Calculated properties

Compound, Space group, System, Theory, Remark, Result
amorphous In-Ga-O with In:Ga = 1:2, -, "O atom (bonded to 3 Ga; 2.63 Å from the defect) at interstitial H (charge -1; as a hydroxyl; nearest metals Ga at 2.4 Å, Ga at 2.4 Å, Ga at 2.5 Å, In at 2.6 Å and Ga at 3.1 Å)", HSE06 on r2SCAN geometries, "such values missed their lab check; a learned potential made the glass; metals trap two of the electrons, and in HSE06 such forms are almost never as stable as charge +1; includes a lasting rearrangement of the glass", ¹⁷O quadrupole coupling constant (C_Q) 5.70 MHz
substitutional B on the Ge site with added H near the GeO2/Ge(001) interface, -, distance from interface 1 into the Ge: 3.6 Å, hybrid DFT (HSE06), one site in one model; this method missed its lab check, energy of the 0/-1 charge transition level above the valence-band maximum of germanium 0.49 eV; energy of the -1/-2 charge transition level above the valence-band maximum of germanium 0.64 eV
hydroxylated (001) face of monoclinic-phase HfO2 bearing 7.6 bridging OH groups per square nanometer, -, "surface Hf atom (bonded to 6 O, and to O of the adsorbate; 1.1 Å below the adsorbate-free surface's top heavy atom) beside intact adsorbed H2O, 0.95 nm⁻² coverage", HSE06 ΔSCF on r2SCAN+rVV10 geometries, "its lab check passed, but had no case like this; less sure for a transition metal in a compound", ΔEB(Hf 4f7/2) relative to the substrate line 0.11 eV
"Ru(0001), with a quarter layer of O in hcp hollows (2×2)", -, "band of the C-H stretch of CH bonded to two C and Pt (4 modes per cell) at the reacting site after the step Pt(MeCp)Me3 → C9H15Pt* + H* (Pt(MeCp)Me3 dissociates at a C-H bond of the ring's methyl), 1.0 nm² cell", r2SCAN+rVV10, such values missed their lab check in r2SCAN+rVV10; the product may have lower forms, harmonic freq. (intensity-weighted avg.) 3222 1/cm; Morse-corrected vibrational frequency 3097 1/cm; harmonic band position after H → D exchange 2385 1/cm
Al8Mo3, C2/m, "interstitial O next to a vacancy of Al, vacancy on the 4i Al site whose nearest neighbor is Al at 2.65 Å, cell with β = 101°", PBEsol + defect scattering theory, "not checked against measurements; only the initial slope, as a whole at.% may add far less; may not be converged with the cell's size", Tr(Δρ0)/(3c) (c → 0) 4010 μΩ cm per at.%
α-cristobalite SiO2(101) with 4.9 single silanols per nm², -, "band of the symmetric N-C stretch of CH3 bonded to N (mixed with the torsion of OH bonded to Si; the lower in wavenumber of 2 such; one mode per cell) at the reacting site after the step O-SiMe3* + SiH(NMe2)3 → O-SiH(NMe2)2* + SiMe3(NMe2) (earlier: SiMe3(NMe2) binds at O-H and loses NMe2 as HNMe2), 1.6 nm² cell", r2SCAN+rVV10, the product may have lower forms, mean bond distance of the stretching bonds 1.466 Å; Cartesian interatomic force constant along the bond 19.3 eV/Å²; relative weight of the specified vibration in the band 52 %
vapor-phase conversion of RuCl4 and GeH4 into RuHCl3 and GeH3Cl by exchange of ligands, -, -, transition-state theory with Eckart tunneling on PW6B95-D3(BJ)//ωB97X-D3(BJ), not checked against measurements; a ground state's spin is unsure; spin-contaminated, decadic logarithm of the reaction rate constant in cm³ per molecule per second at 100 °C in the high-pressure limit -21.5; decadic logarithm of the reaction rate constant in cm³ per molecule per second at 200 °C in the high-pressure limit -19.7; decadic logarithm of the reaction rate constant in cm³ per molecule per second at 300 °C in the high-pressure limit -18.4; decadic logarithm of the reaction rate constant in cm³ per molecule per second at 400 °C in the high-pressure limit -17.5
amorphous Ga-Zn-O with Ga:Zn = 5:1, -, "O atom (bonded to 2 Ga and 1 Zn; 3.67 Å from the defect) at an O vacancy (charge +2; the missing O was bonded to 2 Ga and 1 Zn; nearest metals Zn at 2.1 Å, Ga at 2.4 Å, Ga at 2.6 Å, Ga at 2.9 Å and Ga at 3.2 Å)", HSE06 on r2SCAN geometries, such values missed their lab check; a learned potential made the glass, ¹⁷O quadrupole coupling constant (C_Q) -4.60 MHz